Computed values

## Ta_Si at the Σ11 (113)[1$\bar{1}$0] symmetric tilt grain boundary in CaF2-type CoSi$_2$, substituting for Si 2.4 Å from the boundary plane, one solute atom per 0.94 nm²
r2SCAN meta-GGA results
remark: not checked against measurements
segregation energy from a substitutional site in bulk CoSi2 (negative if bound): -0.22 eV